DFT results

formula  space group  theory  atomic volume [Å^3/atom]
Sb5Se8  No. 216  r2SCAN+rVV10  31.1